{"compound": "Rb2Cd(CO3)2", "space_group": "R-3m", "method": "r2SCAN", "bulk elastic modulus [GPa]": 52}
{"compound": "monoclinic SrZrGeO5", "space_group": "#15", "method": "PBEsol", "density [g/cm³]": 4.91}